Calculated properties

Nitrogen at an interstitial site (N$_{\mathrm{i}}$) in Sc$_{3}$C$_{4}$ [P4/mnc, #128] was studied in r2SCAN, where its interstitial nitrogen binding energy equals 0.69 eV, its relaxation volume of one N interstitial equals 5.2 Å^3 and its Δμ$_{tot}$ of the cell upon incorporation of a single N atom equals 0.00 μB.
Interstitial N in NbSiO4 [I41/amd] was studied in r2SCAN (remark: may include the filling of a band, with the framework broken), where its interstitial nitrogen binding energy equals -1.82 eV.
Within r2SCAN, nitrogen at an interstitial site (N$_{\mathrm{i}}$) in alpha-Zr$_{5}$Si$_{4}$ is found to have an interstitial nitrogen binding energy of 1.43 eV, a relaxation volume of one N interstitial of 5.0 Å^3 and a Δμ$_{tot}$ of the cell upon incorporation of a single N atom of 0.00 μB.
Within r2SCAN, interstitial N in Zr4N3 [C2/m] is found to have an interstitial nitrogen binding energy of 3.67 eV, a relaxation volume of one N interstitial of -0.7 Å^3 and a Δμ$_{tot}$ of the cell upon incorporation of a single N atom of 0.00 μB.
Nitrogen at an interstitial site (N$_{\mathrm{i}}$) in Gd$_{2}$Si$_{2}$O$_{7}$ [P2$_{1}$/c, #14] was studied in r2SCAN (remark: with one O atom pushed out of its site, with the framework broken), where its interstitial nitrogen binding energy equals -4.08 eV.
Within PBEsol, interstitial N in Ni3Si2 [Cmcm] is found to have an interstitial nitrogen binding energy of -1.38 eV, a relaxation volume of one N interstitial of 6.2 Å^3 and a Δμ$_{tot}$ of the cell upon incorporation of a single N atom of 0.00 μB.
Interstitial N in Nd3SbTe2 [Immm] was studied in r2SCAN+rVV10 (remark: 4f moments left out), where its interstitial nitrogen binding energy equals 1.03 eV, its relaxation volume of one N interstitial equals 15.4 Å^3 and its Δμ$_{tot}$ of the cell upon incorporation of a single N atom equals 0.00 μB.
Nitrogen at an interstitial site (N$_{\mathrm{i}}$) in La$_{3}$Ni$_{2}$Cu$_{3}$ [Cmcm, #63] was studied in r2SCAN, where its interstitial nitrogen binding energy equals 1.59 eV, its relaxation volume of one N interstitial equals 0.3 Å^3 and its Δμ$_{tot}$ of the cell upon incorporation of a single N atom equals 0.00 μB.